AgZn$_{2}$Ga(110) surface (space group P4/mmm), thickness t = 4.8 Å; HISS; computed bandgap: 0.00 eV
V$_{5}$Al$_{2}$ (space group C2/m); DFT (LDA); computed bandgap: 0.00 eV